First-principles data

PET-OMat-S (machine-learned potential) run on Ru2Pt2PdMn2Ni in C2/m finished: E_form = -0.06 eV per atom
r2SCAN run on nickel nitride (Ni3N) in No. 182 finished: E_form = 0.03 eV per atom
HSE06+D3(BJ) run on La4PdCuZn2 in No. 187 (remark: doubtful: it relaxed to a cell whose proportions differ from the given one's by over 8%) finished: E_form = -0.32 eV per atom
PBEsol run on Al6AsS4 in No. 63 finished: E_form = -0.45 eV per atom